TlPSeS2 (Immm)
functional: DFT-HSE06
calculated least direct gap: 2.15 eV
calculated band gap with spin-orbit coupling: 2.15 eV
calculated least direct gap with spin-orbit coupling: 2.15 eV

Li$_7$P$_3$S$_{11}$ (P$\bar{1}$)
functional: DFT-r2SCAN
energy above hull: 26 meV/atom
cohesive energy: 3.53 eV/atom
density: 1.93 g/cm³

Zr$_5$BSb$_3$ (P6$_3$/mcm)
functional: DFT-r2SCAN
field gradient Vzz (B): 0.57 ×10²¹ V/m²
field gradient's asymmetry (B): 0.00
quadrupole coupling size (B): 0.564 MHz
highest NQR line (B): 0.282 MHz
field gradient Vzz (Sb): -13.1 ×10²¹ V/m²
field gradient's asymmetry (Sb): 0.74

C$_5$H$_6$O$_4$ (P$\bar{1}$)
functional: r²SCAN+rVV10
mean Bader charge (C): 0.66 e
mean Bader charge (H): 0.27 e
mean Bader charge (O): -1.23 e